Simulation summary

According to HSE06, LaOs2Si2 (#139) (remark: not checked against measurements) has a Fermi surface area summed over both spins of 18.3 Å⁻², a mean Fermi velocity of 6.98 ×10⁵ m/s and a density of states at the Fermi level of 0.330 states/(eV atom).
At the HSE06 level, L12 Cu3Au (#221) (remark: not checked against measurements) shows a Fermi surface area summed over both spins of 32.2 Å⁻², a mean Fermi velocity of 13.0 ×10⁵ m/s and a density of states at the Fermi level of 0.215 states/(eV atom).
At the PBEsol level, LiIr (P-6m2) (remark: not checked against measurements) shows a Fermi surface area summed over both spins of 38.6 Å⁻², a mean Fermi velocity of 8.17 ×10⁵ m/s and a density of states at the Fermi level of 0.587 states/(eV atom).
At the TASK level, Pd5ZnP (#123) (remark: not checked against measurements) shows a Fermi surface area summed over both spins of 19.9 Å⁻², a mean Fermi velocity of 7.38 ×10⁵ m/s and a density of states at the Fermi level of 0.260 states/(eV atom).
According to r2SCAN, LuPd2Si2 (I4/mmm) (remark: not checked against measurements) has a Fermi surface area summed over both spins of 27.7 Å⁻², a mean Fermi velocity of 7.09 ×10⁵ m/s and a density of states at the Fermi level of 0.415 states/(eV atom).
According to PBEsol, CaNi2Si (#194) (remark: not checked against measurements) has a Fermi surface area summed over both spins of 31.8 Å⁻², a mean Fermi velocity of 6.15 ×10⁵ m/s and a density of states at the Fermi level of 0.569 states/(eV atom).
According to TASK, LiB (lithium monoboride) (#194) (remark: not checked against measurements; the lattice has imaginary phonons at 295 K in one or more functionals) has a Fermi surface area summed over both spins of 17.8 Å⁻², a mean Fermi velocity of 9.42 ×10⁵ m/s and a density of states at the Fermi level of 0.158 states/(eV atom).
At the r2SCAN with spin–orbit coupling level, Ta2N (P-3m1) (remark: not checked against measurements) shows a Fermi surface area summed over both spins of 29.2 Å⁻², a mean Fermi velocity of 7.91 ×10⁵ m/s and a density of states at the Fermi level of 0.349 states/(eV atom).